Calculated properties

| compound | space group | system | method | remark | result |
|---|---|---|---|---|---|
| HfTiNb2C2N2 | P3m1 | 1 + 1 superlattice | r2SCAN | - | mean density of states in a window of roughly ±0.4 eV centred on E_F 0.233 states/eV per atom |
| Fe1 Sn1 Ti1 | F-43m, no. 216 | - | r2SCAN | doubtful | total magnetic moment per atom 0.52 Bohr magnetons per atom |